r²SCAN+rVV10 gives amorphous Hf44Sc32Zr24 oxynitride with 11% N (remark: a learned potential made the glass) a mass density ρ_m of 7.006 g cm⁻³, an elastic modulus of 149 GPa, a mean coordination of the cations of 6.16, an average bond length d_avg of 2.121 Å and a formation energy per atom (E_form) of -3.50 eV/atom. r²SCAN+rVV10 predicts that amorphous Hf81Al19 oxide (remark: a learned potential made the glass) has a mass density ρ_m of 8.680 g cm⁻³, an elastic modulus of 160 GPa, a mean coordination of the cations of 6.15, an average bond length d_avg of 2.071 Å and a formation energy per atom (E_form) of -3.65 eV/atom. r²SCAN predicts that amorphous Si90B5Mg5 oxynitride with 74% N (remark: a learned potential made the glass) has a static relative permittivity of 7.92. r²SCAN gives amorphous Y62Nb22La16 oxide (remark: a learned potential made the glass) a static relative permittivity of 21.1.